Computed values

In the lab, La2CuO4 (I4/mmm) shows a = 3.814, c = 13.15 Å (tetragonal, tetragonal approximation of orthorhombic structure). In the lab, La2CuO4 (Cmce) shows a density of 7.03 g/cm³ (single crystal, annealed in N2). With r2SCAN, we obtain for T′-La2CuO4 (I4/mmm) a lattice constant a of 3.991 Å, a lattice constant c of 12.62 Å, a density of 6.694 g/cm³, a mean distance to the nearest neighbour of 2.211 Å, a shortest distance from Cu to its first shell of neighbours of 1.996 Å and a longest distance from Cu to its first shell of neighbours of 1.996 Å.

Calculations on the titanium copper sulfide TiCu₃S₄ (I4̄2m) with r2SCAN yield a lattice constant a of 5.271 Å, a lattice constant c of 10.59 Å, a density of 4.140 g/cm³ and a mean distance to the nearest neighbour of 2.285 Å.